formula  space group  theory  bulk modulus [GPa]
InSiS3  P-31m  PET-MAD-S 1.6+D3(BJ) (machine-learned potential)  37
FrHPo  No. 38  PBEsol  15
Co2Pt2Ni7  No. 12  EAM (force field)  192
LaScNi2Sn2  No. 164  optB88-vdW  89
AgInSn  R3m  MACE-MPA-0 (machine-learned potential)  48
CsRbH2Br3Cl  No. 5  PET-OMat-S (machine-learned potential)  9
Ti2TaCu6  No. 191  EAM (force field)  120
Hf2MnRh  No. 123  r2SCAN  189
SrRuAlO6  No. 149  PBEsol  101
Sr2SiGeS6  No. 225  r2SCAN  70
ZrS2I2  No. 2  PET-OMAD-S+D3(BJ) (machine-learned potential)  22
TaCoNi  No. 107  PET-OMat-S (machine-learned potential)  200